ruthenium monosilicide (Pm3̄m), migration of the Ga interstitial; r2SCAN (remark: not checked against measurements); energy of the true interstitial relative to the lowest-energy configuration, in which it occupies a host site: 1.31 eV